DFT results

formula & case & functional & remark & result \\
\hline
free pair of neutral arsenic and barium atoms & lowest-lying state found, measured from the free-atom dissociation limit & scalar-relativistic r2SCAN & not checked against measurements & pair interaction energy at an interatomic distance of 2.2 Å -0.650 eV; pair interaction energy at an interatomic distance of 2.4 Å -1.848 eV \\
free pair of neutral lanthanum and bismuth atoms & lowest-lying state found, measured from the free-atom dissociation limit & scalar-relativistic r2SCAN & not checked against measurements; r2SCAN's free La atom has a configuration that isn't the lowest in CCSD(T); lacks spin-orbit coupling, which matters here & pair interaction energy at an interatomic distance of 2 Å 7.937 eV; pair interaction energy at an interatomic distance of 2.2 Å 2.079 eV; pair interaction energy at an interatomic distance of 2.4 Å -0.962 eV; pair interaction energy at an interatomic distance of 2.6 Å -2.224 eV \\
free pair of neutral silicon and lutetium atoms & lowest-lying state found, measured from the free-atom dissociation limit & scalar-relativistic MP2 & not checked against measurements & pair interaction energy at an interatomic distance of 0.5 Å 1420.1 eV; pair interaction energy at an interatomic distance of 0.6 Å 773.1 eV; pair interaction energy at an interatomic distance of 0.7 Å 452.3 eV; pair interaction energy at an interatomic distance of 0.8 Å 282.3 eV; pair interaction energy at an interatomic distance of 0.9 Å 182.0 eV; pair interaction energy at an interatomic distance of 1 Å 117.1 eV \\
free pair of neutral oxygen and argon atoms & lowest-lying state found, measured from the free-atom dissociation limit & scalar-relativistic CCSD(T) & not checked against measurements & pair interaction energy at an interatomic distance of 1.4 Å 3.322 eV; pair interaction energy at an interatomic distance of 1.5 Å 2.453 eV; pair interaction energy at an interatomic distance of 1.6 Å 2.025 eV; pair interaction energy at an interatomic distance of 1.8 Å 1.817 eV; pair interaction energy at an interatomic distance of 2 Å 1.073 eV; pair interaction energy at an interatomic distance of 2.2 Å 0.496 eV \\
free pair of neutral neon and krypton atoms & lowest-lying state found, measured from the free-atom dissociation limit & scalar-relativistic ωB97M-V & the same calculation in r2SCAN missed its lab check on noble gases' repulsion below 80 eV & pair interaction energy at an interatomic distance of 0.45 Å 1010.3 eV; pair interaction energy at an interatomic distance of 0.5 Å 756.6 eV; pair interaction energy at an interatomic distance of 0.6 Å 446.2 eV; pair interaction energy at an interatomic distance of 0.7 Å 265.0 eV; pair interaction energy at an interatomic distance of 0.8 Å 159.2 eV; pair interaction energy at an interatomic distance of 0.9 Å 99.20 eV \\
free pair of neutral hydrogen and ruthenium atoms & lowest-lying state found, measured from the free-atom dissociation limit & scalar-relativistic MP2 & not checked against measurements & pair interaction energy at an interatomic distance of 0.05 Å 8339.3 eV; pair interaction energy at an interatomic distance of 0.07 Å 5215.7 eV; pair interaction energy at an interatomic distance of 0.1 Å 3046.3 eV; pair interaction energy at an interatomic distance of 0.125 Å 2109.1 eV; pair interaction energy at an interatomic distance of 0.15 Å 1529.6 eV; pair interaction energy at an interatomic distance of 0.2 Å 894.4 eV \\
free pair of neutral antimony and tungsten atoms & lowest-lying state found, measured from the free-atom dissociation limit & scalar-relativistic Hartree-Fock & not checked against measurements & pair interaction energy at an interatomic distance of 0.9 Å 465.2 eV; pair interaction energy at an interatomic distance of 1 Å 298.0 eV \\
free pair of neutral calcium and zirconium atoms & lowest-lying state found, measured from the free-atom dissociation limit & scalar-relativistic MP2 & not checked against measurements & pair interaction energy at an interatomic distance of 1.5 Å 17.55 eV; pair interaction energy at an interatomic distance of 1.6 Å 11.92 eV; pair interaction energy at an interatomic distance of 1.8 Å 5.212 eV; pair interaction energy at an interatomic distance of 2 Å 2.267 eV; pair interaction energy at an interatomic distance of 2.6 Å 0.515 eV \\
an isolated pair of neutral Ge and Cd atoms & lowest electronic state found, relative to the separate atoms & scalar-relativistic LDA & not checked against measurements & pair interaction energy at an interatomic distance of 2.4 Å -1.163 eV \\
an isolated pair of neutral Ge and In atoms & lowest electronic state found, relative to the separate atoms & scalar-relativistic CCSD(T) & not checked against measurements & pair interaction energy at an interatomic distance of 1.4 Å 28.23 eV; pair interaction energy at an interatomic distance of 1.5 Å 18.12 eV; pair interaction energy at an interatomic distance of 1.6 Å 11.44 eV; pair interaction energy at an interatomic distance of 1.8 Å 4.035 eV; pair interaction energy at an interatomic distance of 2 Å 0.715 eV; pair interaction energy at an interatomic distance of 2.2 Å -1.089 eV \\
free pair of neutral yttrium and tantalum atoms & lowest-lying state found, measured from the free-atom dissociation limit & scalar-relativistic ωB97M-V & not checked against measurements & pair interaction energy at an interatomic distance of 0.35 Å 9612.6 eV; pair interaction energy at an interatomic distance of 0.4 Å 6592.8 eV; pair interaction energy at an interatomic distance of 0.45 Å 4643.2 eV; pair interaction energy at an interatomic distance of 0.5 Å 3295.6 eV; pair interaction energy at an interatomic distance of 0.6 Å 1721.7 eV; pair interaction energy at an interatomic distance of 0.7 Å 975.7 eV \\
free pair of neutral antimony and hafnium atoms & lowest-lying state found, measured from the free-atom dissociation limit & scalar-relativistic r2SCAN & not checked against measurements & pair interaction energy at an interatomic distance of 0.4 Å 8100.9 eV; pair interaction energy at an interatomic distance of 0.45 Å 5572.2 eV; pair interaction energy at an interatomic distance of 0.5 Å 3949.7 eV; pair interaction energy at an interatomic distance of 0.6 Å 2141.6 eV; pair interaction energy at an interatomic distance of 0.7 Å 1224.4 eV; pair interaction energy at an interatomic distance of 0.8 Å 720.4 eV \\
free pair of neutral phosphorus and lead atoms & lowest-lying state found, measured from the free-atom dissociation limit & scalar-relativistic ωB97M-V & not checked against measurements; lacks spin-orbit coupling, which matters here & pair interaction energy at an interatomic distance of 1.6 Å 9.691 eV; pair interaction energy at an interatomic distance of 1.8 Å 2.066 eV; pair interaction energy at an interatomic distance of 2 Å -1.105 eV; pair interaction energy at an interatomic distance of 2.2 Å -2.218 eV \\
free pair of neutral manganese and arsenic atoms & lowest-lying state found, measured from the free-atom dissociation limit & scalar-relativistic Hartree-Fock & not checked against measurements & pair interaction energy at an interatomic distance of 1.2 Å 46.59 eV; pair interaction energy at an interatomic distance of 1.3 Å 31.26 eV; pair interaction energy at an interatomic distance of 1.4 Å 21.49 eV; pair interaction energy at an interatomic distance of 1.5 Å 15.03 eV; pair interaction energy at an interatomic distance of 1.6 Å 10.51 eV; pair interaction energy at an interatomic distance of 1.8 Å 4.721 eV \\
free pair of neutral helium and chlorine atoms & lowest-lying state found, measured from the free-atom dissociation limit & scalar-relativistic Hartree-Fock & not checked against measurements & pair interaction energy at an interatomic distance of 0.05 Å 7010.0 eV; pair interaction energy at an interatomic distance of 0.07 Å 4489.2 eV; pair interaction energy at an interatomic distance of 0.1 Å 2683.8 eV; pair interaction energy at an interatomic distance of 0.125 Å 1893.7 eV; pair interaction energy at an interatomic distance of 0.15 Å 1403.7 eV; pair interaction energy at an interatomic distance of 0.2 Å 859.4 eV \\
free pair of neutral beryllium and germanium atoms & lowest-lying state found, measured from the free-atom dissociation limit & scalar-relativistic PBE0 & not checked against measurements & pair interaction energy at an interatomic distance of 0.1 Å 8994.3 eV; pair interaction energy at an interatomic distance of 0.125 Å 6249.1 eV; pair interaction energy at an interatomic distance of 0.15 Å 4528.9 eV; pair interaction energy at an interatomic distance of 0.2 Å 2573.6 eV; pair interaction energy at an interatomic distance of 0.25 Å 1587.8 eV; pair interaction energy at an interatomic distance of 0.3 Å 1050.9 eV \\
free pair of neutral sulfur and calcium atoms & lowest-lying state found, measured from the free-atom dissociation limit & scalar-relativistic Hartree-Fock & not checked against measurements & pair interaction energy at an interatomic distance of 0.45 Å 1001.9 eV; pair interaction energy at an interatomic distance of 0.5 Å 754.7 eV; pair interaction energy at an interatomic distance of 0.6 Å 462.5 eV; pair interaction energy at an interatomic distance of 0.7 Å 304.6 eV; pair interaction energy at an interatomic distance of 0.8 Å 203.4 eV; pair interaction energy at an interatomic distance of 0.9 Å 133.3 eV \\
free pair of neutral hydrogen and hafnium atoms & lowest-lying state found, measured from the free-atom dissociation limit & scalar-relativistic PBE0 & not checked against measurements; lacks spin-orbit coupling, which matters here & pair interaction energy at an interatomic distance of 1 Å 8.764 eV; pair interaction energy at an interatomic distance of 1.1 Å 4.651 eV; pair interaction energy at an interatomic distance of 1.2 Å 1.904 eV; pair interaction energy at an interatomic distance of 1.3 Å 0.066 eV; pair interaction energy at an interatomic distance of 1.4 Å -1.143 eV \\
free pair of neutral barium and lutetium atoms & lowest-lying state found, measured from the free-atom dissociation limit & scalar-relativistic PBE0 & not checked against measurements & pair interaction energy at an interatomic distance of 0.4 Å 8436.2 eV; pair interaction energy at an interatomic distance of 0.45 Å 5805.0 eV; pair interaction energy at an interatomic distance of 0.5 Å 4129.2 eV; pair interaction energy at an interatomic distance of 0.6 Å 2243.7 eV; pair interaction energy at an interatomic distance of 0.7 Å 1274.9 eV; pair interaction energy at an interatomic distance of 0.8 Å 754.4 eV \\
an isolated pair of neutral S and Ar atoms & lowest electronic state found, relative to the separate atoms & scalar-relativistic LDA & not checked against measurements & pair interaction energy at an interatomic distance of 2.8 Å -0.054 eV; pair interaction energy at an interatomic distance of 3 Å -0.083 eV; pair interaction energy at an interatomic distance of 3.25 Å -0.077 eV \\
free pair of neutral lithium and carbon atoms & lowest-lying state found, measured from the free-atom dissociation limit & scalar-relativistic MP2 & not checked against measurements & pair interaction energy at an interatomic distance of 0.25 Å 342.5 eV; pair interaction energy at an interatomic distance of 0.3 Å 231.2 eV; pair interaction energy at an interatomic distance of 0.35 Å 160.1 eV; pair interaction energy at an interatomic distance of 0.4 Å 113.5 eV; pair interaction energy at an interatomic distance of 0.45 Å 82.40 eV; pair interaction energy at an interatomic distance of 0.5 Å 61.22 eV \\
free pair of neutral boron and copper atoms & lowest-lying state found, measured from the free-atom dissociation limit & scalar-relativistic r2SCAN & not checked against measurements & pair interaction energy at an interatomic distance of 0.1 Å 10240.2 eV; pair interaction energy at an interatomic distance of 0.125 Å 7123.8 eV; pair interaction energy at an interatomic distance of 0.15 Å 5173.9 eV; pair interaction energy at an interatomic distance of 0.2 Å 2943.8 eV; pair interaction energy at an interatomic distance of 0.25 Å 1805.6 eV; pair interaction energy at an interatomic distance of 0.3 Å 1181.5 eV \\
free pair of neutral argon and thallium atoms & lowest-lying state found, measured from the free-atom dissociation limit & scalar-relativistic LDA & not checked against measurements; lacks spin-orbit coupling, which matters here & pair interaction energy at an interatomic distance of 1 Å 169.3 eV; pair interaction energy at an interatomic distance of 1.1 Å 112.9 eV; pair interaction energy at an interatomic distance of 1.2 Å 76.57 eV; pair interaction energy at an interatomic distance of 1.3 Å 52.39 eV; pair interaction energy at an interatomic distance of 1.4 Å 36.04 eV; pair interaction energy at an interatomic distance of 1.5 Å 24.88 eV \\
free pair of neutral phosphorus and cesium atoms & lowest-lying state found, measured from the free-atom dissociation limit & scalar-relativistic LDA & not checked against measurements & pair interaction energy at an interatomic distance of 2 Å 1.356 eV; pair interaction energy at an interatomic distance of 2.2 Å -0.169 eV; pair interaction energy at an interatomic distance of 2.4 Å -0.697 eV; pair interaction energy at an interatomic distance of 2.6 Å -1.279 eV \\
free pair of neutral boron and lutetium atoms & lowest-lying state found, measured from the free-atom dissociation limit & scalar-relativistic ωB97M-V & not checked against measurements & pair interaction energy at an interatomic distance of 1.6 Å 2.132 eV; pair interaction energy at an interatomic distance of 1.8 Å -0.098 eV; pair interaction energy at an interatomic distance of 2 Å -1.544 eV \\
free pair of neutral nitrogen and potassium atoms & lowest-lying state found, measured from the free-atom dissociation limit & scalar-relativistic r2SCAN & not checked against measurements & pair interaction energy at an interatomic distance of 0.8 Å 71.67 eV; pair interaction energy at an interatomic distance of 0.9 Å 41.01 eV; pair interaction energy at an interatomic distance of 1 Å 23.91 eV; pair interaction energy at an interatomic distance of 1.1 Å 14.39 eV; pair interaction energy at an interatomic distance of 1.2 Å 9.053 eV; pair interaction energy at an interatomic distance of 1.3 Å 5.983 eV \\
an isolated pair of neutral V and Fe atoms & lowest electronic state found, relative to the separate atoms & scalar-relativistic Hartree-Fock & not checked against measurements & pair interaction energy at an interatomic distance of 1.1 Å 38.09 eV; pair interaction energy at an interatomic distance of 1.2 Å 25.23 eV; pair interaction energy at an interatomic distance of 1.3 Å 17.46 eV; pair interaction energy at an interatomic distance of 1.4 Å 12.70 eV; pair interaction energy at an interatomic distance of 1.5 Å 9.583 eV; pair interaction energy at an interatomic distance of 1.6 Å 7.381 eV \\
free pair of neutral beryllium and rubidium atoms & lowest-lying state found, measured from the free-atom dissociation limit & scalar-relativistic PBE0 & not checked against measurements & pair interaction energy at an interatomic distance of 2.4 Å 0.864 eV; pair interaction energy at an interatomic distance of 2.6 Å 0.486 eV; pair interaction energy at an interatomic distance of 2.8 Å 0.120 eV; pair interaction energy at an interatomic distance of 3 Å -0.109 eV \\
free pair of neutral calcium and tin atoms & lowest-lying state found, measured from the free-atom dissociation limit & scalar-relativistic r2SCAN & not checked against measurements & pair interaction energy at an interatomic distance of 0.6 Å 1013.9 eV; pair interaction energy at an interatomic distance of 0.7 Å 592.4 eV; pair interaction energy at an interatomic distance of 0.8 Å 365.3 eV; pair interaction energy at an interatomic distance of 0.9 Å 237.6 eV; pair interaction energy at an interatomic distance of 1 Å 160.2 eV; pair interaction energy at an interatomic distance of 1.1 Å 110.0 eV \\
free pair of neutral iodine and bismuth atoms & lowest-lying state found, measured from the free-atom dissociation limit & scalar-relativistic r2SCAN & not checked against measurements; lacks spin-orbit coupling, which matters here & pair interaction energy at an interatomic distance of 1.2 Å 168.8 eV; pair interaction energy at an interatomic distance of 1.3 Å 113.5 eV; pair interaction energy at an interatomic distance of 1.4 Å 77.34 eV; pair interaction energy at an interatomic distance of 1.5 Å 52.96 eV; pair interaction energy at an interatomic distance of 1.6 Å 36.15 eV; pair interaction energy at an interatomic distance of 1.8 Å 16.03 eV \\
free pair of neutral nitrogen and technetium atoms & lowest-lying state found, measured from the free-atom dissociation limit & scalar-relativistic MP2 & not checked against measurements & pair interaction energy at an interatomic distance of 0.3 Å 2412.3 eV; pair interaction energy at an interatomic distance of 0.35 Å 1636.1 eV; pair interaction energy at an interatomic distance of 0.4 Å 1149.2 eV; pair interaction energy at an interatomic distance of 0.45 Å 833.0 eV; pair interaction energy at an interatomic distance of 0.5 Å 618.1 eV; pair interaction energy at an interatomic distance of 0.6 Å 349.9 eV \\
an isolated pair of neutral As and Br atoms & lowest electronic state found, relative to the separate atoms & scalar-relativistic ωB97M-V & not checked against measurements & pair interaction energy at an interatomic distance of 2 Å -1.765 eV; pair interaction energy at an interatomic distance of 2.2 Å -2.638 eV \\